r2SCAN+rVV10 predicts that the etch step (*N)3SiF + HF(g) → (*N)2SiF2 + *NH (HF breaking the Si-N back bond) on amorphous Si3N4 functionalized with NH2 (4.3/nm²) and NH (4.3/nm²) (reacting Si: initial d(Si-F) = 1.60 Å, d(Si-N) = 1.73, 1.76, 1.78 Å, 1.78 Å bond broken, 1.16 nm² supercell) (remark: its edge-sharing tetrahedra may be unusually reactive; one patch of a glass that a learned potential made; one site of one small amorphous model; the surface is metastable, as it has a lower form) has a bond length d_Si–F in the product for the bond formed in the reaction of 1.59 Å and a bond length d_N–H in the product for the bond formed in the reaction of 1.01 Å. r2SCAN+rVV10 gives the etch step (*O)2Si(OH)2 + HF(g) + NH3(g) → (*O)SiF(OH)2 + *OH + NH3(g) (HF breaking the Si-O back bond, with NH3 as the proton's relay) on hydroxylated (0001) surface of α-quartz SiO2 with 9.7 geminal silanol groups nm⁻² (1.44 nm² surface cell) a bond distance of the new Si–F bond in the final state of 1.59 Å and a bond distance of the new O–H bond in the final state of 0.97 Å. r2SCAN+rVV10 predicts that the etch step (*Si)2(*SiH)SiF + HF(g) + H2O(g) → (*Si)2SiF2 + *SiH2 + H2O(g) (HF breaking the Si-Si dimer bond, with H2O as the proton's relay; doped with P; P in place of a subsurface Si, two bonds from the site) on H-terminated Si(100)-(2×1) (one H per dimer atom) (1.18 nm² surface cell) (remark: a state is metallic, and so sensitive to the k-mesh; for very heavy doping, and the dopant's effect is uncertain by about 0.1 eV) has a bond length d_Si–F in the product for the bond formed in the reaction of 1.60 Å and a bond length d_Si–H in the product for the bond formed in the reaction of 1.48 Å.